{"formula": "Rb2ZrCl4Br2", "sg": "I4/m", "xc": "GGA-PBEsol", "cell volume per atom [Å^3/atom]": 30.7}